compound	symmetry	theory	fraction of incident sunlight absorbed by an opaque specimen [%]	fraction of daylight transmitted by a 10-nm-thick film [%]	energy width ΔE of the hyperbolic window [eV]	mean imaginary part of the interband dielectric function from 800 to 2500 nm
La4SnSiTe2	P2/m	r2SCAN+rVV10	62	41	0.00	14